Relaxed structures from a DFT study of Sn on Si's site at the Si core of the 90° Shockley partial in SiC (F-43m)

They can include metastable forms and reference structures, such as a clean host or a free molecule. Learned potentials proposed many of the starting structures, and made any amorphous part.

The defect in the dipole's cell (C288Si287Sn, charge +3, net moment 1 μB), relaxed in r2SCAN:
576
Lattice="15.0888 -15.1411 0.0158 16.9147 15.1411 -0.0209 0 0 12.3218" pbc="T T T"
Si 17.458 -12.274 0.011
C 8.443 -7.89 0.015
Si 15.608 -7.253 0.006
Si 20.908 -7.243 0.007
C 15.643 -5.363 0.005
C 20.928 -5.376 0.008
Si 22.701 -4.777 0.024
Si 6.592 -4.737 0.009
Si 17.432 -4.733 0.004
C 22.754 -2.896 0.024
C 27.849 -2.912 0.005
C 6.511 -2.844 0.005
C 12.179 -2.819 0
C 17.535 -2.845 0
Si 2.883 -2.213 0.004
Si 8.304 -2.213 0.017
Si 14.028 -2.2 0.002
C 2.659 -0.313 0.004
C 14.266 -0.312 0.003
C 16.272 2.212 -0.002
C 27.273 2.157 0.002
C 5.891 2.254 0.002
C 11.07 2.363 0
Si 18.081 2.842 -0.006
Si 12.836 2.915 0.004
C 18.152 4.731 0
C 23.55 4.676 0.027
C 7.577 4.83 -0.004
C 12.87 4.774 0.008
Si 19.95 5.347 0.004
Si 25.352 5.32 0.003
Si 9.353 5.42 -0.001
Si 14.638 5.386 0.004
C 19.965 7.246 0
C 9.343 7.261 0.003
C 14.639 7.26 0.006
Si 11.111 7.869 0.022
Si 16.405 7.889 -0.001
Si 21.752 7.868 0.005
C 11.085 9.725 0.049
C 16.367 9.777 -0.006
C 21.725 9.772 -0.006
Si 12.831 10.363 0.005
Si 18.13 10.404 -0.01
Si 6.019 0.37 0.085
Si 10.915 0.527 0.107
Si 23.546 2.751 0.064
Si 24.524 -2.319 0.17
C 7.717 -0.392 0.152
C 25.06 -0.497 0.604
C 26.594 -0.491 1.313
Si 8.774 0.529 1.308
C 13.06 -12.936 1.541
Si 14.814 -12.293 1.546
C 14.743 -10.406 1.545
C 20.036 -10.364 1.539
Si 11.132 -9.81 1.55
Si 16.505 -9.766 1.547
C 11.131 -7.89 1.546
C 16.493 -7.884 1.545
C 21.775 -7.866 1.55
Si 12.929 -7.257 1.547
Si 18.262 -7.247 1.546
C 12.963 -5.352 1.546
C 18.293 -5.369 1.544
C 7.549 -5.314 1.546
Si 9.368 -4.693 1.524
Si 14.772 -4.731 1.545
Si 20.067 -4.748 1.548
C 20.148 -2.867 1.54
C 9.407 -2.759 1.486
C 14.872 -2.836 1.545
Si 11.323 -2.169 1.53
Si 16.695 -2.205 1.538
C 22.171 -0.381 1.488
C 16.926 -0.319 1.524
Si 18.76 0.311 1.497
Si 30.177 0.313 1.502
C 3.264 2.232 1.534
C 13.641 2.225 1.544
C 18.958 2.198 1.527
C 8.459 2.338 1.497
Si 26.27 2.722 1.549
Si 20.796 2.8 1.532
Si 4.978 2.919 1.522
Si 15.43 2.855 1.542
Si 10.217 2.975 1.539
C 15.495 4.738 1.543
C 20.846 4.705 1.541
C 26.246 4.661 1.537
C 10.223 4.81 1.546
Si 6.694 5.433 1.528
Si 11.999 5.397 1.549
Si 17.278 5.367 1.541
C 22.667 7.243 1.547
C 17.291 7.258 1.54
Si 13.753 7.881 1.548
Si 19.07 7.882 1.539
C 13.717 9.754 1.548
C 19.039 9.78 1.534
Si 15.465 10.397 1.535
Si 20.815 10.409 1.533
C 15.377 12.283 1.52
Si 17.113 12.926 1.518
C 16.907 14.821 1.504
Si 7.544 -7.253 1.558
Si 23.548 -7.276 1.556
C 23.543 -5.436 1.562
Si 25.294 -4.828 1.627
C 3.818 -2.829 1.553
Si 21.924 -2.269 1.554
Si 26.967 -2.326 1.553
Si 5.59 -2.178 1.565
C 5.27 -0.278 1.62
C 11.691 -0.291 1.584
Si 13.484 0.342 1.556
Si 3.439 0.351 1.566
Si 22.654 5.317 1.566
C 11.992 7.253 1.558
C 25.265 -2.989 1.715
C 24.386 2.105 1.655
Si 23.92 0.232 1.868
Si 8.582 -2.135 3.048
C 9.07 -0.274 2.978
C 29.287 -0.336 3.004
Si 21.34 0.268 3.018
Si 27.403 0.265 2.958
Si 7.588 2.972 3.038
C 15.718 -12.926 3.086
Si 17.456 -12.274 3.09
C 12.054 -10.425 3.086
C 17.397 -10.398 3.088
Si 13.833 -9.783 3.085
Si 19.146 -9.75 3.086
C 8.444 -7.894 3.095
C 13.825 -7.888 3.084
C 19.133 -7.885 3.087
Si 15.607 -7.255 3.085
Si 20.894 -7.259 3.088
Si 10.238 -7.248 3.086
C 15.645 -5.366 3.084
C 20.902 -5.409 3.089
C 10.258 -5.317 3.078
Si 22.67 -4.837 3.094
Si 6.65 -4.667 3.089
Si 12.081 -4.713 3.087
Si 17.432 -4.735 3.084
C 22.675 -3.015 3.09
C 27.852 -2.9 3.1
C 12.158 -2.805 3.094
C 17.532 -2.848 3.08
C 6.643 -2.68 3.084
Si 2.859 -2.211 3.084
Si 14.023 -2.195 3.088
Si 19.325 -2.222 3.077
C 2.615 -0.313 3.083
C 14.275 -0.308 3.101
C 19.542 -0.335 3.055
Si 0.81 0.325 3.067
Si 16.101 0.326 3.08
Si 10.879 0.374 3.12
C 16.282 2.212 3.077
C 21.658 2.155 3.095
C 27.248 2.161 3.061
C 5.839 2.34 3.07
C 11.017 2.25 3.072
Si 18.089 2.84 3.072
Si 29.034 2.817 3.056
Si 12.803 2.869 3.083
C 12.848 4.742 3.087
C 18.159 4.733 3.078
C 23.547 4.675 3.127
C 7.581 4.811 3.058
Si 25.353 5.316 3.085
Si 9.347 5.419 3.082
Si 14.625 5.37 3.084
Si 19.958 5.351 3.081
C 14.63 7.248 3.086
C 9.339 7.262 3.087
C 19.977 7.259 3.078
Si 11.111 7.858 3.104
Si 16.398 7.882 3.08
Si 21.771 7.889 3.083
C 11.092 9.706 3.13
C 16.361 9.77 3.075
C 21.762 9.82 3.072
Si 12.829 10.363 3.094
Si 18.122 10.399 3.071
C 18.026 12.292 3.061
Si 14.467 12.917 3.052
Si 5.942 0.505 3.163
Si 23.534 2.751 3.184
Si 24.357 -2.343 3.267
C 23.843 -0.512 3.731
Si 8.165 0.532 4.345
C 22.303 -0.5 4.404
C 26.738 -0.38 4.544
C 13.042 -12.939 4.619
Si 14.805 -12.296 4.623
C 14.737 -10.409 4.627
C 20.036 -10.364 4.632
Si 11.151 -9.79 4.628
Si 16.5 -9.768 4.627
C 11.143 -7.883 4.623
C 16.489 -7.886 4.627
C 21.778 -7.872 4.627
Si 7.544 -7.252 4.634
Si 12.936 -7.254 4.624
Si 18.258 -7.251 4.626
Si 23.548 -7.27 4.642
C 12.971 -5.354 4.621
C 18.287 -5.375 4.626
C 23.545 -5.422 4.647
C 7.55 -5.313 4.629
Si 20.06 -4.76 4.626
Si 9.366 -4.687 4.627
Si 14.776 -4.732 4.624
C 20.133 -2.889 4.622
C 3.812 -2.834 4.616
C 14.88 -2.84 4.622
C 9.4 -2.744 4.629
Si 21.906 -2.325 4.612
Si 26.961 -2.27 4.63
Si 5.582 -2.178 4.616
Si 16.698 -2.205 4.62
C 16.928 -0.319 4.617
Si 3.412 0.349 4.619
Si 13.45 0.345 4.646
Si 18.74 0.315 4.601
Si 30.147 0.31 4.566
C 3.261 2.232 4.615
C 13.638 2.225 4.623
C 18.946 2.203 4.616
C 8.439 2.329 4.575
Si 20.777 2.816 4.62
Si 26.342 2.802 4.635
Si 4.978 2.92 4.625
Si 10.21 2.928 4.609
Si 15.431 2.852 4.618
C 15.494 4.737 4.622
C 20.84 4.716 4.626
C 26.282 4.705 4.619
C 10.216 4.779 4.615
Si 22.648 5.33 4.647
Si 6.699 5.419 4.605
Si 11.991 5.384 4.63
Si 17.279 5.365 4.619
C 11.988 7.242 4.64
C 17.291 7.255 4.619
C 22.665 7.25 4.628
Si 13.751 7.873 4.627
Si 19.071 7.879 4.618
C 13.717 9.744 4.627
C 19.039 9.778 4.61
Si 15.462 10.396 4.614
Si 20.815 10.406 4.61
C 15.371 12.285 4.599
Si 17.107 12.927 4.597
C 16.887 14.822 4.577
Si 25.303 -4.819 4.685
C 25.279 -2.97 4.739
Si 11.299 -2.164 4.651
C 5.204 -0.292 4.653
C 11.584 -0.273 4.692
C 24.56 2.139 4.739
Si 24.99 0.259 4.952
C 7.797 -0.299 5.979
Si 21.513 0.259 6.047
C 10.274 -5.344 6.149
Si 8.32 -2.172 6.099
C 19.628 -0.338 6.102
C 29.366 -0.339 6.123
Si 0.8 0.326 6.148
Si 27.568 0.263 6.079
C 21.69 2.156 6.137
C 5.881 2.254 6.144
Si 7.588 2.961 6.121
C 7.58 4.801 6.138
Si 18.127 10.402 6.15
C 18.034 12.297 6.14
Si 14.472 12.908 6.141
C 15.716 -12.926 6.165
Si 17.454 -12.274 6.165
C 12.057 -10.417 6.171
C 17.399 -10.396 6.168
Si 13.835 -9.778 6.17
Si 19.147 -9.738 6.165
C 8.445 -7.893 6.174
C 13.824 -7.883 6.168
C 19.14 -7.871 6.168
Si 10.243 -7.258 6.162
Si 15.607 -7.252 6.168
Si 20.906 -7.243 6.166
C 15.643 -5.362 6.167
C 20.927 -5.376 6.169
Si 22.701 -4.778 6.184
Si 6.6 -4.724 6.166
Si 12.091 -4.727 6.161
Si 17.432 -4.733 6.166
C 22.753 -2.896 6.185
C 27.848 -2.914 6.167
C 6.525 -2.82 6.157
C 12.19 -2.828 6.16
C 17.535 -2.844 6.162
Si 2.874 -2.215 6.161
Si 14.035 -2.201 6.163
Si 19.336 -2.219 6.154
C 2.628 -0.317 6.163
C 14.287 -0.315 6.165
Si 16.096 0.325 6.153
Si 6.042 0.369 6.158
C 16.276 2.211 6.16
C 27.272 2.156 6.164
C 11.076 2.354 6.156
Si 18.083 2.842 6.155
Si 23.546 2.75 6.224
Si 29.044 2.828 6.152
Si 12.836 2.911 6.161
C 18.153 4.732 6.161
C 23.55 4.676 6.188
C 12.869 4.77 6.168
Si 19.952 5.348 6.164
Si 25.353 5.319 6.163
Si 9.349 5.406 6.154
Si 14.636 5.384 6.164
C 19.967 7.248 6.161
C 9.341 7.251 6.161
C 14.638 7.258 6.167
Si 11.108 7.863 6.182
Si 16.403 7.888 6.159
Si 21.755 7.872 6.165
C 11.083 9.721 6.209
C 16.365 9.775 6.155
C 21.731 9.78 6.153
Si 12.829 10.36 6.166
Si 24.524 -2.32 6.33
Si 10.927 0.513 6.269
C 25.059 -0.498 6.765
Si 8.804 0.529 7.279
C 26.593 -0.492 7.475
C 9.405 -2.77 7.602
C 22.17 -0.381 7.649
C 8.461 2.325 7.635
C 13.06 -12.936 7.704
Si 14.814 -12.292 7.708
C 14.743 -10.406 7.709
C 20.04 -10.372 7.7
Si 11.131 -9.81 7.712
Si 16.504 -9.765 7.708
C 11.131 -7.89 7.709
C 16.493 -7.883 7.707
C 21.777 -7.873 7.703
Si 7.544 -7.255 7.715
Si 12.929 -7.258 7.709
Si 23.548 -7.279 7.713
Si 18.262 -7.247 7.708
C 12.963 -5.353 7.71
C 18.292 -5.369 7.706
C 23.543 -5.438 7.721
C 7.549 -5.318 7.701
Si 9.367 -4.697 7.663
Si 14.771 -4.731 7.708
Si 20.067 -4.748 7.709
C 20.147 -2.867 7.701
C 3.822 -2.829 7.707
C 14.873 -2.837 7.71
Si 21.924 -2.269 7.714
Si 26.966 -2.326 7.714
Si 5.6 -2.198 7.71
Si 11.33 -2.172 7.682
Si 16.696 -2.205 7.701
C 5.309 -0.297 7.718
C 11.733 -0.3 7.728
C 16.931 -0.319 7.688
Si 13.503 0.337 7.713
Si 18.762 0.312 7.659
Si 30.175 0.313 7.667
Si 3.429 0.35 7.694
C 3.271 2.23 7.691
C 13.643 2.224 7.703
C 18.959 2.198 7.689
Si 26.27 2.722 7.711
Si 20.796 2.801 7.693
Si 4.987 2.913 7.659
Si 15.431 2.855 7.701
Si 10.214 2.97 7.684
C 15.496 4.739 7.703
C 20.846 4.705 7.702
C 26.246 4.661 7.698
C 10.223 4.807 7.703
Si 22.654 5.317 7.726
Si 6.699 5.422 7.674
Si 11.998 5.396 7.707
Si 17.278 5.367 7.701
C 22.667 7.242 7.707
C 11.991 7.251 7.719
C 17.291 7.258 7.7
Si 13.753 7.88 7.708
Si 19.071 7.882 7.699
C 13.717 9.754 7.709
C 19.04 9.781 7.693
Si 15.465 10.396 7.695
Si 20.816 10.407 7.691
C 15.377 12.283 7.682
Si 17.112 12.926 7.679
C 16.905 14.821 7.672
Si 25.293 -4.83 7.787
C 24.386 2.105 7.816
C 25.264 -2.99 7.876
Si 23.92 0.232 8.029
C 9.048 -0.349 8.93
Si 27.402 0.265 9.12
C 15.726 -12.925 9.247
Si 17.463 -12.273 9.248
C 12.054 -10.424 9.248
C 17.401 -10.4 9.248
Si 13.833 -9.782 9.247
Si 19.151 -9.755 9.246
C 13.824 -7.887 9.247
C 19.136 -7.89 9.247
Si 15.607 -7.255 9.247
Si 20.897 -7.263 9.246
Si 10.235 -7.243 9.247
C 15.644 -5.365 9.246
C 20.904 -5.412 9.248
C 10.252 -5.305 9.236
Si 6.648 -4.681 9.244
Si 12.078 -4.711 9.248
Si 17.432 -4.734 9.246
C 17.532 -2.848 9.242
C 6.643 -2.705 9.232
Si 2.872 -2.214 9.243
Si 8.57 -2.174 9.158
Si 19.325 -2.222 9.239
C 2.648 -0.311 9.242
C 19.542 -0.335 9.218
C 29.287 -0.336 9.168
Si 0.82 0.327 9.228
Si 16.105 0.327 9.244
Si 21.34 0.268 9.179
Si 10.889 0.37 9.214
Si 5.805 0.505 9.245
C 16.282 2.212 9.239
C 27.248 2.162 9.223
C 5.863 2.31 9.228
C 11.006 2.252 9.228
Si 18.089 2.84 9.234
Si 29.034 2.818 9.219
Si 12.802 2.87 9.238
Si 7.61 2.974 9.176
C 12.848 4.744 9.247
C 18.158 4.733 9.239
C 7.58 4.812 9.209
Si 25.353 5.316 9.245
Si 9.351 5.424 9.237
Si 14.627 5.371 9.243
Si 19.957 5.351 9.242
C 14.632 7.249 9.246
C 9.339 7.266 9.245
C 19.976 7.258 9.239
Si 16.4 7.883 9.24
Si 21.77 7.886 9.243
C 16.364 9.772 9.236
C 21.76 9.815 9.232
Si 18.126 10.401 9.231
C 18.034 12.296 9.221
Si 14.468 12.918 9.214
C 8.443 -7.894 9.255
Si 22.67 -4.838 9.254
C 22.676 -3.016 9.25
C 27.852 -2.899 9.261
C 12.152 -2.804 9.256
Si 14.022 -2.194 9.251
C 14.281 -0.307 9.267
C 21.658 2.154 9.256
Si 23.534 2.751 9.345
C 23.547 4.675 9.288
Si 11.113 7.861 9.264
C 11.093 9.708 9.291
Si 12.83 10.365 9.254
Si 24.357 -2.343 9.428
C 23.843 -0.512 9.892
C 22.304 -0.501 10.565
C 26.737 -0.379 10.705
Si 30.152 0.311 10.726
Sn 8.398 0.452 10.705
C 16.899 14.823 10.737
C 13.045 -12.938 10.78
Si 14.808 -12.296 10.784
C 14.739 -10.409 10.788
C 20.045 -10.372 10.791
Si 11.15 -9.786 10.789
Si 16.502 -9.768 10.788
C 11.141 -7.876 10.784
C 16.491 -7.887 10.788
C 21.781 -7.871 10.787
Si 7.543 -7.254 10.796
Si 12.934 -7.251 10.786
Si 18.259 -7.252 10.786
Si 23.55 -7.267 10.802
C 12.968 -5.351 10.783
C 18.288 -5.376 10.786
C 23.546 -5.42 10.807
C 7.546 -5.316 10.79
Si 20.061 -4.762 10.786
Si 25.303 -4.817 10.845
Si 9.355 -4.68 10.789
Si 14.774 -4.731 10.785
C 20.134 -2.891 10.783
C 3.826 -2.828 10.778
C 14.877 -2.839 10.785
C 9.373 -2.714 10.796
Si 21.907 -2.326 10.773
Si 26.962 -2.269 10.791
Si 5.606 -2.205 10.773
Si 11.285 -2.164 10.809
Si 16.697 -2.205 10.783
C 5.319 -0.293 10.802
C 11.547 -0.266 10.829
C 16.926 -0.319 10.782
Si 18.74 0.315 10.764
Si 3.427 0.36 10.784
Si 13.444 0.353 10.799
C 3.276 2.234 10.776
C 13.632 2.229 10.783
C 18.945 2.203 10.778
C 8.455 2.499 10.761
Si 20.776 2.815 10.781
Si 26.341 2.803 10.796
Si 4.995 2.914 10.801
Si 15.429 2.854 10.778
Si 10.237 2.981 10.772
C 15.494 4.738 10.783
C 20.839 4.715 10.787
C 26.282 4.707 10.781
C 10.234 4.817 10.777
Si 22.647 5.329 10.808
Si 6.705 5.421 10.766
Si 12.004 5.403 10.79
Si 17.279 5.365 10.78
C 22.664 7.249 10.789
C 11.996 7.256 10.801
C 17.291 7.257 10.78
Si 13.757 7.88 10.788
Si 19.072 7.88 10.779
C 13.722 9.75 10.788
C 19.041 9.78 10.771
Si 15.466 10.399 10.775
Si 20.818 10.405 10.771
C 15.376 12.289 10.76
Si 17.113 12.929 10.758
C 25.28 -2.969 10.9
C 24.56 2.14 10.9
Si 24.99 0.259 11.113
Si 21.513 0.259 12.208
Si 27.569 0.264 12.239
C 15.72 -12.926 12.324
C 12.058 -10.416 12.33
C 17.402 -10.396 12.327
Si 13.836 -9.778 12.329
Si 19.15 -9.738 12.327
C 13.824 -7.883 12.328
C 19.142 -7.872 12.326
Si 10.24 -7.252 12.325
C 10.267 -5.329 12.315
Si 12.087 -4.721 12.323
Si 19.336 -2.22 12.314
C 19.629 -0.338 12.263
C 29.368 -0.339 12.281
Si 0.813 0.328 12.307
Si 16.088 0.326 12.314
C 21.69 2.155 12.298
Si 29.045 2.829 12.312
Si 7.586 3.001 12.316
C 18.041 12.3 12.301
Si 14.473 12.909 12.301
